formula  symmetry  case  method  remark  ⁹¹Zr dipolar hyperfine term T (A∥ = a_iso + 2T) [MHz]
monoclinic ZrO2  P21/c  Si on Zr's site next to Sr on Zr's site, charge -1, spin 1/2, about C1 symmetry, nucleus: Zr with 7 O at 2.07 to 2.28 Å, 2.17 Å from the atom with the most spin  r2SCAN on HSE06 geometries  this charge is never the stable one; the isotropic part lacks core polarization; in a test radical the isotropic part was over 25% off the all-electron value  -1.61
HfZrO4  Pc  Y on Zr's site, polar orthorhombic phase, Hf and Zr in alternate (001) planes, charge +1, spin 1, about C1 symmetry, nucleus: Zr with 7 O at 2.08 to 2.19 Å, 2.13 Å from the atom with the most spin  r2SCAN on HSE06 geometries  a lower, rearranged state exists; the isotropic part lacks core polarization; in a test radical the isotropic part was over 25% off the all-electron value  -0.34